Computed values

When the first intermediate in the aqueous cleavage of the Si-Si bond of Si(SiH3)(SnH3)(OH)-SiH3 (a cluster model of SiGeSn) by HF2⁻ (3 further explicit waters, etchant at 1 mol/L, associative path; at this point: adduct) is calculated with ωB97M-V/SMD//B3LYP-D4, the Wiberg bond order between the central Si and the leaving Si is 0.95, the net atomic charge of the silicon centre from intrinsic atomic orbitals is 0.95 e, the IAO charge on the leaving Si is 0.33 e and the bond order (Wiberg) of the new Si–F linkage is 0.48. We ran ωB97M-V/SMD//B3LYP-D4 on the first transition state in the aqueous oxidation of the Si-Si bond of SiHF-Si on an edge of a ten-atom cage cut from silicon and capped with H, as on a (100) face (a cluster model of silicon) by H2O2 with NH3 (3 further explicit waters, etchant at 1 mol/L, its parts already together, multistep oxidation; at this point: Si-O forms and H transfer) and found that its Wiberg bond order between the central Si and the leaving Si is 0.95, its net atomic charge of the silicon centre from intrinsic atomic orbitals is 0.76 e, its IAO charge on the leaving Si is -0.01 e and its Wiberg index of the developing Si···O bond is 0.16. When the SiH2(OH)-SiH3 cluster (model of silicon) at the intermediate of aqueous oxidation of its Si-Si bond by H2SO5 (3 further explicit waters, etchant at 1 mol/L, its parts already together, multistep oxidation; at this point: adduct) is calculated with ωB97M-V/SMD//B3LYP-D4, the Wiberg bond order between the central Si and the leaving Si is 0.96, the net atomic charge of the silicon centre from intrinsic atomic orbitals is 0.81 e and the IAO charge on the leaving Si is 0.36 e. When the first intermediate in the aqueous cleavage of the Si-Si bond of Si(SiH3)(OH)2-SiH3 (a cluster model of silicon) by water (6 further explicit waters, in pure water, associative path; at this point: adduct) is calculated with ωB97M-V/SMD//B3LYP-D4, the Wiberg bond order between the central Si and the leaving Si is 0.78, the net atomic charge of the silicon centre from intrinsic atomic orbitals is 1.18 e and the IAO charge on the leaving Si is 0.18 e. When the intermediate in the aqueous oxidation of the Si-Si bond of SiF-Si at a corner of a ten-atom cage cut from silicon and capped with H, as on a (111) face (a cluster model of silicon) by H2O2 with F⁻ (3 further explicit waters, etchant at 1 mol/L, its parts already together, multistep oxidation; at this point: adduct) is calculated with ωB97M-V/SMD//B3LYP-D4, the Wiberg bond order between the central Si and the leaving Si is 0.75, the net atomic charge of the silicon centre from intrinsic atomic orbitals is 0.77 e, the IAO charge on the leaving Si is 0.08 e and the bond order (Wiberg) of the new Si–O linkage is 0.61. When the first transition state in the aqueous cleavage of the Si-Si bond of SiH3-SiH3 (a cluster model of silicon) by HF (2 further explicit waters, etchant at 1 mol/L, associative path; at this point: Si-F forms and 2 H transfers) is calculated with ωB97M-V/SMD//B3LYP-D4, the Wiberg bond order between the central Si and the leaving Si is 0.81, the net atomic charge of the silicon centre from intrinsic atomic orbitals is 0.70 e, the IAO charge on the leaving Si is 0.19 e and the Wiberg index of the developing Si···F bond is 0.34. When the first transition state in the aqueous cleavage of the Si-Si bond of SiH(OH)-Si on an edge of a ten-atom cage cut from silicon and capped with H, as on a (100) face (a cluster model of silicon) by water (helped by H3PO4) (3 further explicit waters, etchant at 1 mol/L, associative path; at this point: Si-O forms and 2 H transfers) is calculated with ωB97M-V/SMD//B3LYP-D4, the Wiberg bond order between the central Si and the leaving Si is 0.77, the net atomic charge of the silicon centre from intrinsic atomic orbitals is 0.89 e, the IAO charge on the leaving Si is -0.13 e and the Wiberg index of the developing Si···O bond is 0.38. When the first transition state in the aqueous cleavage of the Si-Si bond of SiH2-SiH2 in the ring SiH2(SiH2)4 (a cluster model of amorphous silicon) by water (3 further explicit waters, in pure water, direct path with no adduct; at this point: Si-O forms, Si-Si breaks and 2 H transfers) is calculated with ωB97M-V/SMD//B3LYP-D4, the Wiberg bond order between the central Si and the leaving Si is 0.36, the net atomic charge of the silicon centre from intrinsic atomic orbitals is 0.70 e, the IAO charge on the leaving Si is -0.24 e and the Wiberg index of the developing Si···O bond is 0.55. We ran ωB97M-V/SMD//B3LYP-D4 on the first transition state in the aqueous cleavage of the Si-Si bond of Si(OH)-Si at a corner of a ten-atom cage cut from silicon and capped with H, as on a (111) face (a cluster model of silicon) by HF2⁻ with NH4⁺ (3 further explicit waters, etchant at 1 mol/L, its parts already together, associative path; at this point: Si-F forms) and found that its Wiberg bond order between the central Si and the leaving Si is 0.94, its net atomic charge of the silicon centre from intrinsic atomic orbitals is 0.67 e, its IAO charge on the leaving Si is 0.21 e and its Wiberg index of the developing Si···F bond is 0.17. We ran ωB97M-V/SMD//B3LYP-D4 on the intermediate in the aqueous oxidation of the Si-Si bond of SiH3-SiH3 (a cluster model of silicon) by HO2⁻ (1 further explicit water, etchant at 1 mol/L, multistep oxidation; at this point: with the bond whole) and found that its Wiberg bond order between the central Si and the leaving Si is 0.97, its net atomic charge of the silicon centre from intrinsic atomic orbitals is 0.32 e and its IAO charge on the leaving Si is 0.53 e. When aqueous SiF3-SiH2OH (before any attack on the bond shown by the dash) is calculated with ωB97M-V/SMD//B3LYP-D4, the Wiberg bond order between the central Si and the leaving Si is 0.88, the net atomic charge of the silicon centre from intrinsic atomic orbitals is 1.65 e, the IAO charge on the leaving Si is 0.85 e, the E_HOMO is -10.710 eV and the lowest unoccupied molecular orbital (LUMO) energy (state may be diffuse) is 0.582 eV. When the first intermediate in the aqueous oxidation of the Si-Si bond of SiHF-Si on an edge of a ten-atom cage cut from silicon and capped with H, as on a (100) face (a cluster model of silicon) by H2O2 with F⁻ (3 further explicit waters, etchant at 1 mol/L, its parts already together, multistep oxidation; at this point: adduct) is calculated with ωB97M-V/SMD//B3LYP-D4, the Wiberg bond order between the central Si and the leaving Si is 0.96, the net atomic charge of the silicon centre from intrinsic atomic orbitals is 0.77 e, the IAO charge on the leaving Si is 0.02 e and the bond order (Wiberg) of the new Si–O linkage is 0.17. We ran ωB97M-V/SMD//B3LYP-D4 on the second transition state in the aqueous cleavage of the Si-Si bond of Si(OH)3-SiH2BH3⁻ (a cluster model of boron-doped silicon) by HF2⁻ (3 further explicit waters, etchant at 1 mol/L, associative path; at this point: Si-Si breaks and H transfer) (remark: continuum solvation is poor at so high a charge) and found that its Wiberg bond order between the central Si and the leaving Si is 0.16, its net atomic charge of the silicon centre from intrinsic atomic orbitals is 1.93 e and its IAO charge on the leaving Si is -0.30 e. When the second transition state in the aqueous oxidation of the Si-Si bond of SiHF-Si on an edge of a ten-atom cage cut from silicon and capped with H, as on a (100) face (a cluster model of silicon) by H2O2 with HF (3 further explicit waters, etchant at 1 mol/L, its parts already together, multistep oxidation; at this point: Si-O forms, Si-Si breaks, O-O breaks and H transfer) is calculated with ωB97M-V/SMD//B3LYP-D4, the Wiberg bond order between the central Si and the leaving Si is 0.70, the net atomic charge of the silicon centre from intrinsic atomic orbitals is 0.94 e and the IAO charge on the leaving Si is -0.03 e. When the second transition state in the aqueous cleavage of the Si-Si bond of SiH2(SiH3)-SiH3 (a cluster model of silicon) by OH⁻ (2 further explicit waters, etchant at 1 mol/L, associative path; at this point: Si-Si breaks) is calculated with ωB97M-V/SMD//B3LYP-D4, the Wiberg bond order between the central Si and the leaving Si is 0.53, the net atomic charge of the silicon centre from intrinsic atomic orbitals is 0.65 e and the IAO charge on the leaving Si is -0.02 e. When the earliest first-order saddle point in the aqueous OH⁻ cleavage of the Si-Si linkage of Si(SiH3)(OH)2-SiH3, a cluster representing silicon (2 further explicit waters, etchant at 1 mol/L, associative path; at this point: Si-O forms) is calculated with ωB97M-V/SMD//B3LYP-D4, the Wiberg bond order between the central Si and the leaving Si is 0.91, the net atomic charge of the silicon centre from intrinsic atomic orbitals is 1.09 e, the IAO charge on the leaving Si is 0.30 e and the Wiberg index of the developing Si···O bond is 0.17. When the intermediate in the aqueous oxidation of the Si-Si bond of SiH(OSiH3)2-SiH3 (a cluster model of silicon's native oxide) by H2O2 with F⁻ (3 further explicit waters, etchant at 1 mol/L, its parts already together, multistep oxidation; at this point: adduct) is calculated with ωB97M-V/SMD//B3LYP-D4, the Wiberg bond order between the central Si and the leaving Si is 0.89, the net atomic charge of the silicon centre from intrinsic atomic orbitals is 1.21 e and the IAO charge on the leaving Si is 0.29 e. We ran ωB97M-V/SMD//B3LYP-D4 on the intermediate in the aqueous cleavage of the Si-Si bond of SiF3-Si(OH)3 (a cluster model of silicon) by OH⁻ (3 further explicit waters, etchant at 1 mol/L, associative path; at this point: adduct) and found that its Wiberg bond order between the central Si and the leaving Si is 0.80, its net atomic charge of the silicon centre from intrinsic atomic orbitals is 1.54 e, its IAO charge on the leaving Si is 1.44 e and its bond order (Wiberg) of the new Si–O linkage is 0.67. When the intermediate of Si-Si bond oxidation by HO2⁻ in water, computed on the Si(SiH3)F2-SiH3 cluster model of silicon (2 further explicit waters, etchant at 1 mol/L, multistep oxidation; at this point: adduct) is calculated with ωB97M-V/SMD//B3LYP-D4, the Wiberg bond order between the central Si and the leaving Si is 0.91, the net atomic charge of the silicon centre from intrinsic atomic orbitals is 1.19 e, the IAO charge on the leaving Si is 0.30 e and the bond order (Wiberg) of the new Si–O linkage is 0.52. When the second transition state in the aqueous oxidation of the Si-Si bond of SiH(SiH3)2-SiH3 (a cluster model of silicon) by HO2⁻ (4 further explicit waters, etchant at 1 mol/L, multistep oxidation; at this point: Si-O forms, Si-Si breaks, O-O breaks and H transfer) is calculated with ωB97M-V/SMD//B3LYP-D4, the Wiberg bond order between the central Si and the leaving Si is 0.65, the net atomic charge of the silicon centre from intrinsic atomic orbitals is -0.02 e, the IAO charge on the leaving Si is 0.69 e and the Wiberg index of the developing Si···O bond is 0.18.